Cu [Fm-3m], interstitial O paired with Ag substituting for Cu, separated by 2.26 Å, 4 host atoms adjacent to both, 5 Cu around O, 108-site supercell by PBEsol on rescaled r²SCAN geometries (remark: not checked against measurements) → E_b (positive if bound) -0.272 eV